DFT results

According to DFT-LDA, the (001) surface of GaAlP2 [P21/m] (12.9 Å film) has an electron affinity of 4.14 eV.